First-principles data

With r²SCAN+rVV10, we obtain for trigonal HfSeTe in #164 a density of states within about 0.2 eV of the Fermi energy of 0.204 states/eV per atom.
With HISS, we obtain for Cd3ZnTe4 in P3m1 a K0 of 44 GPa.
Calculations on monoclinic VW in #11 with SCAN yield a density of states within about 0.2 eV of the Fermi energy of 0.852 states/eV per atom, an average vF of 4.502 10⁵ m/s and an E − E(Cmmm) of -0.90 meV per atom.
With MACE-MPA-0+D3(BJ) (machine-learned potential), we obtain for cubic gallium tantalate in #216 a K0 of 81 GPa.